First-principles data

r2SCAN+rVV10 gives RbBrCl2 [Pnma] a calculated least direct gap of 2.90 eV.
r2SCAN+rVV10 predicts that Tl2CuNbS4 [Fddd] has a calculated least direct gap of 1.91 eV.
r2SCAN gives monoclinic NaO5PV [Cc, #9] a calculated least direct gap of 0.91 eV.
HSE06 predicts that rhombohedral CCdN2 [R-3m, #166] has a calculated least direct gap of 3.71 eV.
r2SCAN predicts that monoclinic CuGaLa2O6 [C2/m, #12] has a calculated least direct gap of 0.80 eV.
r2SCAN gives 2H-AlAuO2 a calculated least direct gap of 2.18 eV.
HSE06 predicts that Cs2PtCl2F4 [I4/mmm] has a calculated least direct gap of 3.46 eV.
r2SCANh predicts that ramsdellite-type O2Ti has a calculated least direct gap of 3.97 eV, a density of 3.93 g/cm³ and an energy above competing phases of 61 meV/atom. Experimentally, it has a density of 3.87 g/cm³ (O2Ti-R (ramsdellite)). Experimentally, O2Ti (anatase, I41/amd) has a smallest direct gap of 3.5 eV.